Calculated properties

Q: What does transition-state theory on r²SCAN+rVV10 (no better than guessing on published processes) give for the initial uptake of bis(cyclopentadienyl)dihydridomolybdenum after the inhibitor acetylacetone (enol) (100 Pa; a full layer wherever it stays) on bare Mo(110) versus amorphous Si₃N₄ with 4.3 NH₂ and 4.3 NH per nm² (gas-phase precursor at a pressure of 10 Pa) (remark: this method missed its lab check on sticking probabilities; first steps on ideal surfaces, not a film's selectivity; one patch of a glass that a learned potential made; the slab has a lower form; this approach missed its lab check on selectivity; uptake on Mo(110) may be too high)?
A: The base-10 logarithm of the uptake rate on Mo(110) relative to Si₃N₄ at 150 °C is -19.3, the base-10 logarithm of the uptake rate on Mo(110) relative to Si₃N₄ at 250 °C is -15.6 and the base-10 logarithm of the uptake rate on Mo(110) relative to Si₃N₄ at 350 °C is -13.0.